Simulation summary

PBEsol gives layered LiTiS2 (P-3m1, No. 164) a D(E) averaged from about 0.4 eV below to about 0.4 eV above EF of 0.455 states/eV per atom. PBEsol gives La3TiO (Pm-3m, No. 221) a D(E) averaged from about 0.4 eV below to about 0.4 eV above EF of 1.192 states/eV per atom and an ω_max(Γ) of the simulation cell of 395.3 cm-1. PBEsol gives ZrCo6Ge4Si2 (P-6m2) (+1% biaxial strain in the (0001) plane) a D(E) averaged from about 0.4 eV below to about 0.4 eV above EF of 0.704 states/eV per atom, a strain energy per atom of 2.768 meV/atom and an avg. in-plane stress (+ = tension) of 3.613 GPa. rev-vdW-DF2 gives GePbC2 (P3m1, No. 156) a D(E) averaged from about 0.4 eV below to about 0.4 eV above EF of 0.129 states/eV per atom. PBEsol predicts that Cd2SnGeP4 (Ama2) (on the lattice of Cd2SnGeAs4) has a D(E) averaged from about 0.4 eV below to about 0.4 eV above EF of 0.210 states/eV per atom. r2SCAN+D3(BJ) predicts that W3ReS8 (P-6m2, No. 187) (+1.5% biaxial strain in the (0001) plane, other dimensions held) has a D(E) averaged from about 0.4 eV below to about 0.4 eV above EF of 0.286 states/eV per atom, a strain energy per atom of 5.474 meV/atom and an avg. in-plane stress (+ = tension) of 3.429 GPa. revTPSS predicts that Mo3RuIrPt (Amm2, No. 38) has a D(E) averaged from about 0.4 eV below to about 0.4 eV above EF of 0.791 states/eV per atom. vdW-DF3-opt1 predicts that Ga3B5N5P3 (P3m1) (on the lattice of Al3B5N5P3) has a D(E) averaged from about 0.4 eV below to about 0.4 eV above EF of 0.275 states/eV per atom. r2SCAN predicts that Sc2Ti2Ni7Pd5 (I-42m) (-3% biaxial strain in the (001) plane) has a D(E) averaged from about 0.4 eV below to about 0.4 eV above EF of 0.666 states/eV per atom, a strain energy per atom of 19.66 meV/atom and an avg. in-plane stress (+ = tension) of -8.358 GPa. r2SCAN-L predicts that Hf4Zr4Mo3WIr4 (P-43m, No. 215) (-1.5% biaxial strain in the (001) plane) has a D(E) averaged from about 0.4 eV below to about 0.4 eV above EF of 0.775 states/eV per atom. LDA gives LaB6 (Pm-3m, No. 221) a D(E) averaged from about 0.4 eV below to about 0.4 eV above EF of 0.141 states/eV per atom. PBEsol gives La5ZnPb3 (P63/mcm, No. 193) (+0.8% biaxial strain in the (0001) plane) a D(E) averaged from about 0.4 eV below to about 0.4 eV above EF of 1.135 states/eV per atom, a strain energy per atom of 1.388 meV/atom and an avg. in-plane stress (+ = tension) of 0.971 GPa. LDA gives C2CuN2Se2 (P21/c, No. 14) (on the lattice of C2HgN2Se2) a D(E) averaged from about 0.4 eV below to about 0.4 eV above EF of 0.432 states/eV per atom, a spin polarization ratio near the Fermi energy of -16.72 % and a largest atomic spin magnetic moment of 0.240 μ_B. HSE06 predicts that FeIr4 (C2/m, No. 12) (-3% biaxial strain in the (001) plane) has a D(E) averaged from about 0.4 eV below to about 0.4 eV above EF of 0.492 states/eV per atom and a largest atomic spin magnetic moment of 3.466 μ_B. HSEsol predicts that Pt9AuSn2 (P4/mmm, No. 123) (+3% biaxial strain in the (001) plane, other dimensions held) has a D(E) averaged from about 0.4 eV below to about 0.4 eV above EF of 0.653 states/eV per atom, a strain energy per atom of 41.43 meV/atom and an avg. in-plane stress (+ = tension) of 13.00 GPa. HSE06 gives Y6Ag4AlGa (C2/m, No. 12) a D(E) averaged from about 0.4 eV below to about 0.4 eV above EF of 0.592 states/eV per atom.